DFT results

## amorphous InGaZnO4 of low density (5.24 g/cm³), O atom (bonded to 2 In and 2 Ga; to 1 In and 2 Ga without the defect; 3.84 Å from the defect) at interstitial H (charge -1; as a hydroxyl; nearest metals In at 2.4 Å, In at 2.5 Å, Zn at 2.6 Å, Zn at 2.8 Å and Ga at 3.1 Å)
LAK on r²SCAN geometries results
remark: such values missed their lab check; a learned potential made the glass; metals trap two of the electrons, and in HSE06 such forms are almost never as stable as charge +1; includes a lasting rearrangement of the glass
¹⁷O QCC (C_Q): -4.50 MHz